Crystal, Space group, Theory, Result
rhombohedral BaSrPdSi, R3m, optB86b-vdW, DOS within ~0.2 eV of E_F 0.687 states/eV per atom
tetragonal Cr₂Pt₄NiPd, I4/mmm, HSE03, magnetic moment 1.09 μB/atom